First-principles data

At the DFT (r2SCAN) level, Nb at the vanadium position (6-fold site) in V₇Ni₆ [#166] (1 in 28) shows a substitution energy of 0.69 eV.
According to hybrid DFT (HSE06), N substituting for O (site 6 of 6) in Sr2H3B5O11 [C2] (1 in 22) has a substitution energy of 5.16 eV.
According to r²SCAN+SOC, Ba at the Nb position in niobium monosulfide [#156] (1 in 18) (remark: doubtful: it includes the strain energy of another functional's geometry) has a substitution energy of 2.29 eV.
At the r²SCAN+rVV10 level, vanadium at the Sn position in stannite Cu₂HgSnTe₄ (1 in 4) shows a substitution energy of 0.04 eV.
According to DFT (PBEsol), Ag at the Ni position (8-fold site) in Ni₃Sb₂As₂ [#14] (1 in 12) has a substitution energy of 1.55 eV.
According to hybrid DFT (HSE06), Ni at the Al position in zincblende aluminum nitride (1 in 27) has a substitution energy of 4.42 eV.
At the SCAN+rVV10 level, Sr at the Cs position in Cs₂PdH₂ [#139] (1 in 10) (remark: doubtful: it includes the strain energy of another functional's geometry) shows a substitution energy of -0.25 eV.
At the HSE06+D3(BJ) level, Ti substituting for Nb in 1T-NbTe2 [P-3m1] (1 in 9) (remark: doubtful: it includes the strain energy of another functional's geometry) shows a substitution energy of -1.19 eV.
At the MS1 level, Si at the Al position (site 5 of 6) in Al₃N₂P [#8] (1 in 36) (remark: doubtful: it includes the strain energy of another functional's geometry) shows a substitution energy of 1.39 eV.
According to DFT (r2SCAN), Pb at the Ge position in La₄GeAs₂ [#122] (1 in 4) has a substitution energy of 0.51 eV.
At the DFT (LDA) level, Mo at the Ti position in Heusler TiPd₂Al (1 in 8) (remark: doubtful: it includes the strain energy of another functional's geometry) shows a substitution energy of 2.24 eV.
According to DFT (PBEsol), Gd at the Mo position in A15 trimolybdenum silicide (1 in 24) (remark: doubtful) has a substitution energy of 1.64 eV.
At the DFT (PBEsol) level, Cr at the Si position in pyrite-type SiN₂ (1 in 16) shows a substitution energy of 2.92 eV.
At the hybrid DFT (HSE06) level, In substituting for Hg (next to 1 Se and 3 Te) in CdHg3SeTe3 [Amm2] (1 in 12) (remark: doubtful: it includes the strain energy of another functional's geometry) shows a substitution energy of 0.08 eV.
At the r²SCAN+SOC level, In substituting for Pd (site 2 of 3) in Pd5AuAl6 [P2/m] (1 in 20) (remark: doubtful: it includes the strain energy of another functional's geometry) shows a substitution energy of 2.80 eV.
At the DFT (LDA) level, W substituting for Rh in L12 TaRh3 [Pm-3m] (1 in 24) (remark: doubtful: it includes the strain energy of another functional's geometry) shows a substitution energy of 1.25 eV.
According to PET-OMAD-S (machine-learned potential), Re at the Ir position in A15 Nb₃Ir (1 in 8) has a substitution energy of 0.99 eV.
At the AM05 level, Sn substituting for Sb in Ca2Pd3Sb [P63/mmc] (1 in 6) (remark: doubtful: it includes the strain energy of another functional's geometry) shows a substitution energy of 0.26 eV.
At the r²SCAN+D3(BJ) level, C at the N position (site 5 of 6) in HfZr₄NbN₆ [#156] (1 in 18) (remark: doubtful) shows a substitution energy of 1.06 eV.
At the vdW-DF-cx level, B at the C position (next to 3 Hf and 3 Zr) in Hf₂Zr₃C₂N₃ [#160] (1 in 8) (remark: doubtful: it includes the strain energy of another functional's geometry) shows a substitution energy of 1.21 eV.
At the r²SCAN-L level, Hf at the W position in Ta₂WN₃ [#143] (1 in 6) (remark: doubtful: it includes the strain energy of another functional's geometry) shows a substitution energy of -4.68 eV.
According to DFT (LDA), In at the Sn position (next to 1 Bi and 5 Sb) in Sn₅BiSb₄ [#69] (1 in 15) (remark: doubtful: it includes the strain energy of another functional's geometry) has a substitution energy of 0.02 eV.
At the PET-MAD-S 1.6 (machine-learned potential) level, Bi substituting for Au (6-fold site) in Ni3Au3Te8 [R-3m] (1 in 6) shows a substitution energy of 0.16 eV.
According to SCAN+rVV10, Se substituting for S (next to 1 Ca and 3 Mo) in CaMo6S8 [R-3] (1 in 16) (remark: doubtful: it includes the strain energy of another functional's geometry) has a substitution energy of 0.73 eV.
According to DFT (r2SCAN), Te substituting for Mg in MgC2 [P42/mnm] (1 in 8) has a substitution energy of 5.60 eV.
According to DFT (LDA), Si at the Ge position in GeBiTe₃ [#2] (1 in 6) (remark: doubtful: it includes the strain energy of another functional's geometry) has a substitution energy of 0.31 eV.
At the r²SCAN+SOC level, C at the N position in Zr₃GaN₂ [#194] (1 in 12) (remark: doubtful: it includes the strain energy of another functional's geometry) shows a substitution energy of 1.56 eV.
According to SevenNet-l3i5 (machine-learned potential), Ti at the Ga position in chalcopyrite copper gallium diselenide (1 in 8) has a substitution energy of -0.62 eV.
According to r²SCAN+rVV10, Rh substituting for W in wolframite-type MgWO4 [P2/c] (1 in 8) (remark: doubtful: it includes the strain energy of another functional's geometry) has a substitution energy of 8.34 eV.
At the PET-OMAD-S (machine-learned potential) level, Pd at the Ir position in YIrSn [#62] (1 in 8) shows a substitution energy of -0.42 eV.
At the hybrid DFT (HSE06) level, W at the Sc position (15-fold site) in Sc₅Si₃ [#193] (1 in 30) shows a substitution energy of 2.08 eV.
At the optB88-vdW level, Bi substituting for Se (site 3 of 7) in Zr2Pt2SSe7 [P3m1] (1 in 21) (remark: doubtful: it includes the strain energy of another functional's geometry) shows a substitution energy of 2.67 eV.